- FrCuAs (C2/m): DFT (PBEsol) energy of formation -0.20 eV per atom
- LuSc3CS3 (Amm2): PET-OMAD-S (machine-learned potential) energy of formation -1.70 eV per atom